H$_3$O⁺-mediated Ge–Se bond hydrolysis in GeH$_2$(OH)–SeGeH$_3$ (GeSe cluster model) in aqueous solution, explicit solvation by 3 further H2O, 1 mol dm⁻³ etchant, by an associative mechanism by r2SCAN-D4/SMD//B3LYP-D4 (remark: this method missed its lab check; probably too high, as the hydronium must stay beside the bond) => G(reactant complex) − G(separated reactants) at 25 °C 23.0 kJ mol⁻¹, Gibbs energy of TS1 with respect to the separated reactants at 25 °C, step with 4 H transfers 99.1 kJ mol⁻¹, Gibbs free energy of the first intermediate (bond intact) relative to the separated reactants at 25 °C 93.3 kJ mol⁻¹, Gibbs free energy of the second intermediate (adduct) relative to the separated reactants at 25 °C 77.4 kJ mol⁻¹, Gibbs free energy of the product complex relative to the separated reactants at 25 °C 53.0 kJ mol⁻¹
SiHMe3 adsorbed on α-cristobalite SiO2(101) with 4.9 F per nm², non-dissociative adsorption, θ = 0.61 nm⁻² by ωB97M-V//r2SCAN+rVV10 (remark: not checked against measurements) => energy of adsorption, negative when adsorption is favorable -0.42 eV
a-In-Ga-O (cation ratio In:Ga = 3:1), Ga atom (with a share of the trapped electrons; neighbours O at 1.86, 1.92 and 2.02 Å; nearest metal In at 2.68 Å; 2.37 Å from the defect) at interstitial H (charge -1; as a hydroxyl; nearest metals Ga at 2.3 Å, Ga at 2.4 Å, In at 2.8 Å, In at 3.0 Å and In at 3.1 Å) by HSE06 ΔSCF on r2SCAN geometries (remark: not checked against measurements; a learned potential made the glass; it may ionize in a larger cell; metals trap two of the electrons, and in HSE06 such forms are almost never as stable as charge +1; without the cell's charged background, about 0.2 eV higher per unit of positive charge) => XPS chemical shift ΔE$_b$ of the Ga 2p level relative to its mean in the defect-free film -0.78 eV
Ge(110), with one H on each top Ge atom, etch step (*Ge)(*GeH)2Ge• + C2F6(g) → (*Ge)(*GeH)2GeF + CF3(CF2)(g) (the dangling bond taking F from C2F6), 1.36 nm² cell by r2SCAN+rVV10 => vibrational zero-point correction to ΔE‡ with respect to the pre-reaction adsorption complex -0.08 eV, ZPE correction to E$_{TS}$ (referenced to the separated reactants) -0.07 eV, zero-point energy term in the adsorption energy of the pre-reaction complex 0.01 eV, zero-point vibrational energy (ZPVE) correction to the reaction energy, with reactants and products at infinite separation -0.07 eV